When BaCrS2 (P4/nmm) is calculated with r2SCAN, the nearest-neighbour bond length d(Cr–S) is 2.42 angstrom and the nearest-neighbour bond length d(Ba–S) is 3.11 angstrom. When Sc6MgAl (P4/mmm) is calculated with r2SCAN, the Im ε_inter at ħω = 3 eV is 10 and the Im ε_inter at ħω = 5 eV is 4.5. When V2P5 (Pnma) is calculated with r2SCAN, the electronic DOS at the Fermi energy is 0.39 per eV per atom. When BaPtF6 (R-3) is calculated with r2SCAN, the bulk-to-shear modulus ratio is 1.70, the longitudinal speed of sound is 3.51 km/s, the shear sound velocity is 2.02 km/s, the average acoustic velocity is 2.24 km/s, the Debye temperature (ΘD) is 275 K and the theoretical minimum κL is 0.72 W/m·K. When Fe5O2F8 (P21/c) is calculated with r2SCAN+U, the magnetic polarization J is 0.13 T. We ran r2SCAN on RhPdSn (P63/mmc) and found that its unscreened Drude plasma energy is 4.83 eV, its lowest principal unscreened plasma frequency is 3.64 eV, its energy of the lowest plasmon mode is 14.73 eV, its plasmonic quality factor −ε1/ε2 at 633 nm is 0.12, its percentage of solar radiation absorbed by an opaque slab is 40 % and its visible transmittance T_vis at a film thickness of 10 nm is 31 %. When Tl8PaSe6 (R-3) is calculated with r2SCAN+rVV10, the magnetic polarization J is 0.024 T. When MgInVCl6 (C2) is calculated with r2SCAN+U+rVV10 shifted to the HSE06 gap, the refractive index extrapolated to infinite wavelength is 1.97, the electronic dielectric constant is 3.88, the RI at 589 nm is 1.89, the static electronic birefringence is 0.139, the birefringence at 589 nm is 0.392 and the optical absorption edge at 1 μm⁻¹ (direct transitions only) is 1.80 eV. When Ce2AcNpO8 (Pmmm) is calculated with r2SCAN, the nearest-neighbour bond length d(Np–O) is 2.17 angstrom, the nearest-neighbour bond length d(Ce–O) is 2.32 angstrom and the nearest-neighbour bond length d(Ac–O) is 2.51 angstrom. When Ti3CoPt2 (P4/mmm) is calculated with r2SCAN, the total DOS at the Fermi energy calculated with SOC is 0.85 per eV per atom and the atomization energy per atom with SOC is 5.55 eV per atom. When C11H8BrN3O (P-1) is calculated with r2SCAN+rVV10, the splitting of the top two valence bands is 0.31 eV. When DyRu2Zn20 (Fd-3m) is calculated with r2SCAN, the bulk modulus K is 107 GPa.